{"formula": "interstitially incorporated Ru in amorphous HfO2", "case": "charge 0, mean over cells' lowest sites", "xc": "DFT (r2SCAN)", "remark": "this method missed its lab check; a learned potential made the glass", "nearest-neighbour distance from Ru [Å]": 2.04}
{"formula": "an extra Ru atom in amorphous SiBCN with 8% H", "case": "charge +2, mean over cells' lowest sites", "xc": "DFT (r2SCAN)", "remark": "this method missed its lab check; the glass is a bond-switching model; the guest binds to a flaw of the glass in some cells", "nearest-neighbour distance from Ru [Å]": 2.02}